DFT results

r2SCAN predicts that an O atom (bonded to 1 Ga and 3 Zn; 2.92 Å from the defect) at an O vacancy holding one H (charge +1; as H on metal; the missing O was bonded to 3 In and 1 Zn; nearest metals Zn at 1.8 Å, In at 2.2 Å, In at 2.3 Å, In at 2.5 Å and Zn at 3.0 Å) in amorphous InGaZnO4 (remark: such values missed their lab check; a learned potential made the glass; the sign means little, as η is near 1) has a quadrupole coupling C_Q of ¹⁷O of -1.70 MHz and a field-gradient asymmetry η of 0.93.